DFT results

Q: What does r2SCAN+U give for CoMn2O5 (#63)?
A: The largest atomic moment is 3.00 μB, the magnetisation is 0.00 T, the size of the spin polarisation at Fermi level is 0.00 % and the lead of parallel spins over the best other order is -50 meV per magnetic atom.

Q: What does r²SCAN give for Al2VO4 (#122) (gap: HSE06, wavelength: 589, thickness: 500)?
A: The calculated Kane energy of the transition across the least direct gap is 0.01 eV.

Q: What does r2SCAN+U give for Cu10Fe2Sc11ZrO25N (#6)?
A: The lead of the lowest order, collinear or not, over parallel spins is 340 meV per magnetic atom.

Q: What does r²SCAN give for MnCoNiAl (#47)?
A: The shear modulus is 107 GPa and the Young's modulus is 266 GPa.

Q: What does r²SCAN give for the (001) surface of Y4N2SeS2 (C2/m)?
A: The surface energy is 0.83 J/m².

Q: What does r²SCAN give for the (100) facet of Ni9Sn (#83)?
A: The surface energy is 1.95 J/m².

Task: estimate the r2SCAN+rVV10 result for GeTeSe (#216).
Answer: volume 25.3 Å³ per atom

Task: estimate the r²SCAN result for ZnIn2GeN4 (#7).
Answer: density 6.57 g/cm³, energy above competing phases 53 meV/atom and cohesive energy 3.83 eV/atom

Task: estimate the r2SCAN+rVV10 result for ScTaS4 (#14) (non-spin-polarized).
Answer: volume 20.6 Å³ per atom

Q: What does HSE06 give for spinel Zr3N4?
A: The calculated least direct gap is 1.78 eV.
When Zr3N4 (cubic Th3P4 type, I-43d) is measured, the band gap is 1.6 eV (direct; spectroscopy combined with theory, soft X-ray spectroscopy).

Task: estimate the r²SCAN result for Ge2NbO6 (#63).
Answer: volume 10.1 Å³ per atom

Task: estimate the r²SCAN result for Cs15Au16 (#25).
Answer: volume 41.1 Å³ per atom

Q: What does r2SCANh give for Sr2MnO3 (Pca21)?
A: The largest atomic moment is 3.89 μB, the magnetisation is 0.00 T and the lead of parallel spins over the best other order is -96 meV per magnetic atom.

Task: estimate the r2SCAN+rVV10 result for RbLiAg2Cl4 (#23).
Answer: calculated band gap 2.01 eV

Task: estimate the PBEsol result for the (201) facet of Th4CoPd14In (#12).
Answer: surface energy 1.62 J/m²

Q: What does r²SCAN give for TiNi (#62)?
A: The shear modulus is 58.2 GPa and the Young's modulus is 155 GPa.
As measured, TiNi (austenite, Pm-3m) has a Young's modulus of 83 GPa. As measured, TiNi (phase not stated) has a shear modulus of 27 GPa (parent (austenite) phase).

Task: estimate the r²SCAN result for Y2VMnC3 (#12).
Answer: net magnetic moment 0.00 μB per atom

Q: What does r²SCAN give for Y2ScFe6Os3B6 (#21)?
A: The formation energy is -0.36 eV per atom.

Task: estimate the the RPA on formation and cohesion (on r2SCAN's orbitals) result for MgB2C6 (#14).
Answer: formation energy by the RPA -0.09 eV per atom and cohesive energy by the RPA 6.22 eV per atom

Q: What does r²SCAN give for ScGa3O6 (#166)?
A: The net magnetic moment is 0.00 μB per atom.

Task: estimate the r2SCAN+rVV10 result for Al4As2Se3 (Cmc21).
Answer: formation energy -0.81 eV per atom

Q: What does HSE06 give for LaCo2AlO5 (#4)?
A: The net magnetic moment is 0.00 μB per atom.

Q: What does r²SCAN give for Li5BiO (Cmme)?
A: The volume is 14.4 Å³ per atom.

Q: What does r²SCAN give for La2AlWN5 (#12)?
A: The volume is 16.4 Å³ per atom.

Q: What does AFQMC on cohesion (with the RPA's size correction) give for α-Ga2O3 (R-3c)?
A: The cohesive energy by AFQMC is 4.95 eV per atom and the share of the cohesive energy that comes from correlation is 39 %.
In experiments on Ga2O3 (β, monoclinic, C2/m), the cohesive energy is 4.9031 eV per atom (0 K).

Task: estimate the r2SCAN+rVV10 result for MgNi4S5 (#38) (non-spin-polarized).
Answer: volume 14.7 Å³ per atom

Task: estimate the r²SCAN result for HfTi2Mn8Zn (Cm).
Answer: net magnetic moment 0.00 μB per atom

Q: What does r²SCAN give for LiBH4 (P42/m)?
A: The volume is 8.6 Å³ per atom.

Task: estimate the r2SCAN+U result for Mn3Ru2O10 (#136).
Answer: largest atomic moment 2.96 μB, magnetisation 0.00 T and size of the spin polarisation at Fermi level 0.00 %

Q: What does r2SCAN+rVV10 give for CrIr2O7 (#65) (remark: the magnetic order is undecided)?
A: The largest atomic moment is 2.07 μB, the magnetisation is 0.10 T, the size of the spin polarisation at Fermi level is 15 % and the lead of parallel spins over the best other order is -3 meV per magnetic atom.

Q: What does r2SCAN+rVV10 give for Ge2S3 (#148)?
A: The volume is 24.3 Å³ per atom.

Q: What does r2SCAN+D4 give for chalcopyrite ZnGeSb2 (#122)?
A: The bulk modulus is 55 GPa.